r²SCAN+U run on SrNi2TeO6 (space group R3), calculated at 300 K finished: frequency ω at which the normalized cumulative κ_L of 100 nm grains reaches 50% = 67 cm-1, frequency ω at which the normalized cumulative κ_L of 100 nm grains reaches 90% = 162 cm-1
r2SCAN meta-GGA run on Er2S3 (space group Pnma), at 300 K finished: frequency ω at which the normalized cumulative κ_L of 100 nm grains reaches 50% = 65 cm-1, frequency ω at which the normalized cumulative κ_L of 100 nm grains reaches 90% = 130 cm-1
r²SCAN+U run on V5O12 (space group C2), calculated at 300 K finished: frequency ω at which the normalized cumulative κ_L of 100 nm grains reaches 50% = 93 cm-1, frequency ω at which the normalized cumulative κ_L of 100 nm grains reaches 90% = 698 cm-1
r2SCAN meta-GGA run on CaP (calcium monophosphide) (space group P-62m), calculated at 300 K finished: frequency ω at which the normalized cumulative κ_L of 100 nm grains reaches 50% = 118 cm-1, frequency ω at which the normalized cumulative κ_L of 100 nm grains reaches 90% = 210 cm-1
r²SCAN+rVV10 run on Ca(ClO2)2 (calcium chlorite) (space group Ccce), calculated at 300 K finished: frequency ω at which the normalized cumulative κ_L of 100 nm grains reaches 50% = 80 cm-1, frequency ω at which the normalized cumulative κ_L of 100 nm grains reaches 90% = 209 cm-1
r2SCAN meta-GGA run on In2S3 (diindium trisulfide) (space group R-3), calculated at 300 K finished: frequency ω at which the normalized cumulative κ_L of 100 nm grains reaches 50% = 46 cm-1, frequency ω at which the normalized cumulative κ_L of 100 nm grains reaches 90% = 126 cm-1
r2SCAN meta-GGA run on RbPt2S3 (space group R-3m), calculated at 300 K finished: frequency ω at which the normalized cumulative κ_L of 100 nm grains reaches 50% = 69 cm-1, frequency ω at which the normalized cumulative κ_L of 100 nm grains reaches 90% = 172 cm-1
r2SCAN meta-GGA run on SrB2O4 (strontium metaborate) (space group P21/c), calculated at 600 K finished: frequency ω at which the normalized cumulative κ_L of 100 nm grains reaches 50% = 109 cm-1, frequency ω at which the normalized cumulative κ_L of 100 nm grains reaches 90% = 645 cm-1
r²SCAN+rVV10 run on CrGeSe3 (space group R-3), calculated at 300 K finished: frequency ω at which the normalized cumulative κ_L of 100 nm grains reaches 50% = 56 cm-1, frequency ω at which the normalized cumulative κ_L of 100 nm grains reaches 90% = 101 cm-1
r2SCAN meta-GGA run on Sr2FeCrAsO3 (space group P4/nmm), calculated at 600 K finished: frequency ω at which the normalized cumulative κ_L of 100 nm grains reaches 50% = 75 cm-1, frequency ω at which the normalized cumulative κ_L of 100 nm grains reaches 90% = 282 cm-1
r²SCAN+rVV10 run on HfGeTe4 (space group Cmc21), calculated at 300 K finished: frequency ω at which the normalized cumulative κ_L of 100 nm grains reaches 50% = 42 cm-1, frequency ω at which the normalized cumulative κ_L of 100 nm grains reaches 90% = 84 cm-1
r2SCAN meta-GGA run on AlSnO(BO3) (space group Pnma), calculated at 300 K finished: frequency ω at which the normalized cumulative κ_L of 100 nm grains reaches 50% = 77 cm-1, frequency ω at which the normalized cumulative κ_L of 100 nm grains reaches 90% = 362 cm-1
r²SCAN+U run on BaCo4Sb2O12 (space group I4/m), calculated at 300 K finished: frequency ω at which the normalized cumulative κ_L of 100 nm grains reaches 50% = 121 cm-1, frequency ω at which the normalized cumulative κ_L of 100 nm grains reaches 90% = 298 cm-1
r2SCAN meta-GGA run on SrHfGe2O7 (space group C2), calculated at 300 K finished: frequency ω at which the normalized cumulative κ_L of 100 nm grains reaches 50% = 83 cm-1, frequency ω at which the normalized cumulative κ_L of 100 nm grains reaches 90% = 278 cm-1
r²SCAN+rVV10 run on As2Te2S (space group P-1), calculated at 300 K finished: frequency ω at which the normalized cumulative κ_L of 100 nm grains reaches 50% = 28 cm-1, frequency ω at which the normalized cumulative κ_L of 100 nm grains reaches 90% = 88 cm-1
r²SCAN+rVV10 run on VO(AsO4) (vanadyl arsenate) (space group P21/c), calculated at 600 K finished: frequency ω at which the normalized cumulative κ_L of 100 nm grains reaches 50% = 80 cm-1, frequency ω at which the normalized cumulative κ_L of 100 nm grains reaches 90% = 330 cm-1